At the HSE06-D3(BJ)//r²SCAN+rVV10 level, a neutral S atom on As's site in bare GaAs(001)-c(4×4) (β structure) (1.28 nm² cell) (remark: r2SCAN+rVV10 missed its lab check; may include the trapping of the dopant's carrier) shows a layer-8-to-surface segregation energy, negative if favored of 0.04 eV, a layer-8-to-layer-4 segregation energy, negative if favored of -0.62 eV and an E_seg, L8 → L6 (negative if favorable) of -0.15 eV.